compound  symmetry  observed  theory  formation energy per atom [eV/atom]
NaFeO2  P31c  Na2Fe2O4 (phase not stated): formation enthalpy = -1330.5 kJ/mol (298 K)  DFT-r2SCAN  -1.71
Ca$_{5}$MgFe$_{4}$(CO$_{2}$)$_{2}$(CO$_{3}$)$_{12}$  P1  -  r2SCAN+U  -1.97
Ga$_{2}$HfTaN$_{5}$  P6$_{3}$mc  -  DFT-r2SCAN  -1.00
Ca$_{3}$O$_{2}$  P6$_{3}$/mcm  -  DFT-r2SCAN  -2.37
VMoF$_{7}$  Imma  -  r2SCAN+U  -2.88
NiGaTe2  C2/m  -  r2SCAN+rVV10  -0.27
SrTiO  P-3m1  -  DFT-r2SCAN  -1.53
Mg3ScN3  P63/mcm  -  DFT-r2SCAN  -0.98
Cu2Mg2O3  C2/m  -  DFT-r2SCAN  -1.75
Mg2Sc2O5  P-1  -  DFT-r2SCAN  -3.40
KCu$_{2}$Cl$_{4}$F  P2$_{1}$/c  -  DFT-r2SCAN  -1.33
CaNbV$_{2}$N$_{5}$  Cmcm  -  DFT-r2SCAN  -1.17